Compound; Case; Functional; Remark; Longitudinal sound speed along c at open circuit [km/s]
wurtzite GaN with Sr on 4.17% of the cation sites and Ge on 4.17% of the cation sites; stress-free, one quasi-random Ga44Sr2Ge2N48 cell; PBEsol; not checked against measurements; 7.64
wurtzite ZnS with 16.7% Mg on the cation sublattice; stress-free, Zn40Mg8S48 SQS supercell, one configuration; r²SCAN+rVV10; not checked against measurements; 6.12
hexagonal wurtzite ZnO having Na on 8.33% of its cation sites and compensating vacancies on 4.17% of its O sites; stress-free, Zn44Na4O46 SQS supercell, one configuration; HSE06; not checked against measurements; 6.06
(Li, Ta)-codoped w-GaN with Li on 4.17% and Ta on 4.17% of cation sites; stress-free, Ga44Li2Ta2N48 SQS supercell, one configuration; r²SCAN+rVV10; not checked against measurements; 7.67
wurtzite ZnO with Na on 16.7% of the cation sites and B on 16.7% of the cation sites; stress-free, one quasi-random Zn32Na8B8O48 cell; PBEsol; not checked against measurements; 5.55